{"formula": "ZrCuSi2", "sg": "Imm2", "case": "non-spin-polarized", "xc": "r2SCAN", "atomic volume [Å^3/atom]": 15.8}
{"formula": "WPt", "sg": "Pmma", "case": "non-spin-polarized", "xc": "r²SCAN+rVV10", "atomic volume [Å^3/atom]": 15.1}